Calculated properties

crystal & case & method & remark & net spin on all the Li atoms [electrons] & net spin on all the Mg atoms [electrons] & net spin on all the N atoms [electrons] & net spin on all the O atoms [electrons] \\
\hline
periclase (MgO) & defect pair of a Li-on-Mg substitution and a N-on-O substitution (Li_Mg–N_O), +1 charge state, S = 1/2, symmetry close to C1 & r2SCAN on HSE06 geometries & this charge is never the stable one & 0.00 & 0.06 & 0.70 & 0.24 \\